Relaxed structures from a DFT study of the gas-phase reaction Ru(C2H5)Cp(CO) + C6H5OH → RuH(OC6H5)(C2H5)Cp(CO); second reactant: a molecular model of a phenolic hydroxyl, surface modeled: an oxidised carbon mask, or a resist

They can include metastable forms and fragments. Learned potentials proposed many of the starting structures.

A free molecule (14 C, 16 H, 2 O and 1 Ru atoms, singlet), relaxed in ωB97X-D3(BJ):
33
pbc="F F F"
Ru 0.957 -0.284 0.936
C -0.428 -0.662 2.504
H 0.065 -1.122 3.375
H -1.066 -1.418 2.026
C -1.262 0.539 2.921
H -0.656 1.309 3.427
H -2.065 0.241 3.618
H -1.741 0.998 2.042
C 2.378 -1.86 1.45
H 2.533 -2.156 2.486
C 3.08 -0.81 0.758
H 3.881 -0.2 1.171
C 2.613 -0.788 -0.596
H 2.951 -0.114 -1.382
C 1.594 -1.758 -0.712
H 0.971 -1.916 -1.592
C 1.443 -2.432 0.545
H 0.737 -3.232 0.76
C 0.902 1.592 0.882
O 0.921 2.732 0.873
H 1.371 0.219 2.351
O -0.86 -0.321 0.001
C -1.167 0.313 -1.134
C -0.25 0.967 -1.98
H 0.807 0.998 -1.717
C -0.681 1.584 -3.16
H 0.055 2.088 -3.794
C -2.022 1.563 -3.534
H -2.352 2.047 -4.458
C -2.941 0.911 -2.701
H -4 0.884 -2.974
C -2.527 0.299 -1.525
H -3.24 -0.208 -0.87
